C3 Ge4 Si6 Sn1 (Cm, #8) / DFT (PBEsol) / minimum distance from Ge to its nearest neighbors 2.307 Å / longest Ge bond length in the first coordination shell 2.768 Å
Cd1 Ge1 Mg2 S4 (Cm, #8), +3% equibiaxial strain in (001) / r2SCAN+rVV10 (remark: doubtful: two programs disagree under rev-vdW-DF2) / minimum distance from Ge to its nearest neighbors 2.453 Å
Ge3 Se8 Sr2 (C2/m, #12) / DFT (r2SCAN) / minimum distance from Ge to its nearest neighbors 2.534 Å / longest Ge bond length in the first coordination shell 2.682 Å
Ge2SeTe (P21/m) / r2SCAN+rVV10 / minimum distance from Ge to its nearest neighbors 2.546 Å / longest Ge bond length in the first coordination shell 3.399 Å
Mn16SnGe (C2/m) / DFT (r2SCAN) / minimum distance from Ge to its nearest neighbors 2.564 Å / longest Ge bond length in the first coordination shell 2.636 Å
Ag2 Ga1 Ge1 O6 Y1 (C2, #5) / hybrid DFT (HSE06) / minimum distance from Ge to its nearest neighbors 1.866 Å / longest Ge bond length in the first coordination shell 1.965 Å
Ge2 Se1 Sn1 Te2 (Cm, #8) / DFT (r2SCAN) / minimum distance from Ge to its nearest neighbors 2.628 Å / longest Ge bond length in the first coordination shell 3.544 Å
C1 Ge1 Si3 (C2/m, #12) / DFT (PBEsol) / minimum distance from Ge to its nearest neighbors 2.078 Å / longest Ge bond length in the first coordination shell 2.078 Å